Calculated properties

According to r2SCAN meta-GGA, orthorhombic Ca$_2$ZrO$_4$ (Pbam, No. 55) has a lowest energy change on exchanging the positions of two dissimilar atoms of 1.19 eV.